* initially bare anatase TiO2(001), after replacing 5.5 O per nm² by 2 Cl each, reaction O(surface) + Cl2(g) → 2 Cl(surface) + 1/2 O2(g), 1.28 nm² cell: r2SCAN+rVV10 (remark: not checked against measurements; a rebuilt layer, which a real surface needn't reach; the starting surface has a lower form) average reaction energy from zero to this coverage -0.59 eV
* Ge(111)–Cl (one Cl per surface Ge) after uptake of 2.4 O per nm², reaction 1/2 O2(g) → O(surface), 1.25 nm² cell: HSE06//r2SCAN+rVV10 (remark: r2SCAN+rVV10 missed its lab check on metals; a rebuilt layer, which a real surface needn't reach) average reaction energy from zero to this coverage -1.71 eV, interval-averaged reaction energy (coverage from 1.6/nm² to the current coverage) -1.83 eV